First-principles data

We ran DFT (r2SCAN) on MgRh2O4 (space group P2/m) and found that its net magnetic moment μ is 0.0 μ_B/atom.
We ran r²SCAN+U on Cs2NiVI6 (space group Fm-3m) and found that its net magnetic moment μ is 0.5 μ_B/atom.
We ran r²SCAN+rVV10 on PtMoS (space group P4/nmm) and found that its net magnetic moment μ is 0.0 μ_B/atom.
When CaRhGeH (space group P4/nmm) is calculated with DFT (r2SCAN), the net magnetic moment μ is 0.0 μ_B/atom.
When LaC6 (space group P6/mmm) is calculated with DFT (r2SCAN), the net magnetic moment μ is 0.0 μ_B/atom.
We ran r²SCAN+rVV10 on Sc3ZrC3 (space group R3c) and found that its net magnetic moment μ is 0.0 μ_B/atom.
We ran DFT (r2SCAN) on RbK3Nb3SbO12 (space group R-3m) and found that its net magnetic moment μ is 0.0 μ_B/atom.
When Lu2SiCl2 (space group R-3m) is calculated with r²SCAN+rVV10, the net magnetic moment μ is 0.0 μ_B/atom.
When BaSnN2 (space group R-3m) is calculated with r²SCAN+rVV10, the net magnetic moment μ is 0.0 μ_B/atom.
We ran DFT-PBEsol on Pt12ZnGa3 (space group Im-3m) and found that its net magnetic moment μ is 0.0 μ_B/atom.
We ran DFT (r2SCAN) on Rh3Pb7 (space group Im-3m) and found that its net magnetic moment μ is 0.0 μ_B/atom.
When Ca2ThHfAs4 (space group P2/m) is calculated with r²SCAN+rVV10, the net magnetic moment μ is 0.0 μ_B/atom.
When Ba2BiInO6 (space group Fm-3m) is calculated with DFT (r2SCAN), the net magnetic moment μ is 0.0 μ_B/atom.
We ran DFT (r2SCAN) on RbSb4F13 (space group I-4) and found that its net magnetic moment μ is 0.0 μ_B/atom.
We ran r²SCAN+rVV10 on MgTe (space group Fm-3m) and found that its net magnetic moment μ is 0.0 μ_B/atom.
When MgIn2Se4 (space group R-3m) is calculated with rev-vdW-DF2, the net magnetic moment μ is 0.0 μ_B/atom.
When Na4InBr5 (space group I4/mmm) is calculated with r²SCAN+rVV10, the net magnetic moment μ is 0.0 μ_B/atom.
We ran hybrid DFT (HSE06) on BaTl (space group Pm-3m) and found that its net magnetic moment μ is 0.0 μ_B/atom.
When TiTa2S6 (space group P-31m) is calculated with r²SCAN+rVV10, the net magnetic moment μ is 0.0 μ_B/atom.
When Y2TcH6 (space group P-3m1) is calculated with DFT-PBEsol, the net magnetic moment μ is 0.0 μ_B/atom.
We ran r²SCAN+rVV10 on Na5LiB2P4 (space group P-1) and found that its net magnetic moment μ is 0.0 μ_B/atom.
When Li3MgPd2Ge2 (space group R3m) is calculated with DFT (r2SCAN), the net magnetic moment μ is 0.0 μ_B/atom.
We ran DFT (r2SCAN) on Sr2Ca2Pd (space group P4/mmm) and found that its net magnetic moment μ is 0.0 μ_B/atom.
We ran r²SCAN+rVV10 on SrZnSnSe4 (space group I222) and found that its net magnetic moment μ is 0.0 μ_B/atom.
We ran DFT (r2SCAN) on PaB2 (space group P6/mmm) and found that its net magnetic moment μ is 0.0 μ_B/atom.
We ran DFT (r2SCAN) on LuScRu2 (space group Fm-3m) and found that its net magnetic moment μ is 0.0 μ_B/atom.
We ran DFT-PBE on YIrAl (space group Pnma) and found that its net magnetic moment μ is 0.0 μ_B/atom.
We ran DFT (r2SCAN) on Li3Cu2P2 (space group P6_3mc) and found that its net magnetic moment μ is 0.0 μ_B/atom.
When Li2Mg2PN (space group R-3m) is calculated with r²SCAN+rVV10, the net magnetic moment μ is 0.0 μ_B/atom.
We ran DFT (r2SCAN) on Ba3Ti3O6(BO3)2 (space group P31m) and found that its net magnetic moment μ is 0.0 μ_B/atom.
When CaSiF6 (space group R-3) is calculated with DFT (r2SCAN), the net magnetic moment μ is 0.0 μ_B/atom.
We ran DFT (r2SCAN) on PaPtP (space group P6_3/mmc) and found that its net magnetic moment μ is 0.0 μ_B/atom.